Calculated properties

formula, space group, case, functional, remark, "activation energy for vacancy-mediated diffusion at equilibrium, referenced to the most stable site [eV]"
Ta, Im-3m, dissolved Ag, r²SCAN, this method missed its lab check on differences between solutes, 4.04
cubic copper, Fm3̄m, Fe impurity, PBEsol on r2SCAN geometries, the same calculation in r2SCAN missed its lab check on differences between solutes, 2.10
cubic wolfram, Im3̄m, Li impurity, RPBE on r2SCAN geometries, the same calculation in r2SCAN missed its lab check on differences between solutes, 4.90
hexagonal rhenium, P6₃/mmc, W impurity, optB86b-vdW on r2SCAN geometries, the same calculation in r2SCAN missed its lab check on differences between solutes, 4.96
cubic iridium, Fm3̄m, Na impurity, PBEsol on r2SCAN geometries, the same calculation in r2SCAN missed its lab check on differences between solutes, 4.46
cubic molybdenum, Im3̄m, Ag impurity, r²SCAN, this method missed its lab check on differences between solutes, 3.95
hexagonal elemental ruthenium, P6₃/mmc, W impurity, optB86b-vdW on r2SCAN geometries, the same calculation in r2SCAN missed its lab check on differences between solutes, 5.20
cubic elemental rhodium, Fm3̄m, Si impurity, optB86b-vdW on r2SCAN geometries, the same calculation in r2SCAN missed its lab check on differences between solutes, 3.08
hexagonal zirconium, P6₃/mmc, Cu impurity, r²SCAN, this method missed its lab check on differences between solutes, 3.07